Cl3LiSTi in P-31m, carriers: electrons by HSE06 with spin-orbit coupling where it matters, at 300 K => HSE06 electron DOS mass 3.02 m_e